First-principles data

Q: What does r2SCAN+rVV10 give for the reaction Se-Se + H2O → Se-OH + H-Se of one molecule with one Se-Se bond in amorphous As2Se3 network (at one 2.31 Å bond picked as typical, with the attacked Se bonded to 1 Se and 1 As, and the leaving Se to 1 Se and 1 As at an angle of 103° to the bond, at the transition state) (remark: a learned potential made the glass; other bonds change too)?
A: The net Bader charge of the selenium atom under attack is 0.21 e, the QTAIM charge of the leaving Se atom is -0.38 e, the Bader charge q of the O from the incoming molecule is -1.08 e and the QTAIM charge of the transferred H atom is 0.29 e.

Task: estimate the r2SCAN+rVV10 result for the reaction NiCl2* + TMEDA(g) → NiCl2(TMEDA)* (TMEDA = tetramethylethylenediamine) at the added Ni atom (originally bonded to 3 Ni) on Ni(111) with an adatom (1.30 nm² cell) (remark: not checked against measurements; a state may be metastable).
Answer: reaction energy of ligand uptake -1.97 eV

Task: estimate the r2SCAN+rVV10 result for the etch step (*Si)2SiBr2 + H2O(g) → (*Si)SiBr2(OH) + *SiH (H2O breaking the Si-Si back bond; once the site has reacted with 1 Br2) on Si(100)-(2×1), with one Br on each dimer atom (1.18 nm² cell) (remark: includes the strain of a crowded layer; one ligand starts as a bridge to another atom).
Answer: ZPE correction to the reactant adsorption energy 0.05 eV

Q: What does PBEsol (partly with r2SCAN force constants) + T-matrix and Boltzmann transport give for a substitutional platinum impurity at the aluminum site (PtAl) in AlN (defect charge +1, spin moment 2 μ_B, concentration 1·10²⁰ cm⁻³, neglecting scattering by free electrons and holes) (remark: the same calculation in r2SCAN missed its lab check on dopants that give free carriers; the defect's scattering is probably a little low; leaves out scattering by the defect's spin or reorientation)?
A: The average phonon-defect scattering rate at 2 THz is 280 ns⁻¹, the average phonon-defect scattering rate at 3 THz is 130 ns⁻¹, the average phonon-defect scattering rate at 4 THz is 53 ns⁻¹, the average phonon-defect scattering rate at 6 THz is 87 ns⁻¹, the average phonon-defect scattering rate at 8 THz is 110 ns⁻¹ and the average phonon-defect scattering rate at 12 THz is 140 ns⁻¹.